At the PBEsol on r²SCAN geometries level, the model's 7 Ta atoms bonded to five O in the amorphous Ta2O5 in a stack of amorphous Ta2O5 capacitor with TiN(001) electrodes (remark: atoms' shifts narrowly missed their lab check; one small model of the interface; the shift's zero is unsure by a few tenths of an eV) shows an average initial-state Ta 4f binding energy minus the mean value in the amorphous Ta2O5 layer 3–5.5 Å from the metal of -0.04 eV, a min. initial-state Ta 4f BE shift vs. the mean BE in a-Ta2O5, 3–5.5 Å from the metal of -0.27 eV and a maximum Ta 4f initial-state CLS with respect to the average line position 3–5.5 Å from the metal in a-Ta2O5 of 0.15 eV.